Simulation summary

With r2SCAN+rVV10, we obtain for CsRbMgFeH6 in P3m1, #156 a theoretical Eg of 2.0 eV.